{"formula": "o-hafnium(IV) oxide", "sg": "No. 29", "case": "Zr-Zr pair (Zr(Hf)–Zr(Hf)), charge -1, spin 1/2, about C1 symmetry, nucleus: O with 2 Hf at 2.01 to 2.08 Å and 1 Zr at 2.19 Å, 3.58 Å from the atom with the most spin", "xc": "DD-PBE0 on HSE06 geometries", "remark": "the electron may be partly the host's own", "isotropic ¹⁷O hyperfine coupling a [MHz]": -16.2, "axial ¹⁷O hyperfine coupling b (A∥ = a + 2b) [MHz]": -4.39, "quadrupole coupling eQVzz/h of ¹⁷O [MHz]": 1.80, "net spin on the atom (in its Voronoi cell) [electrons]": 0.061}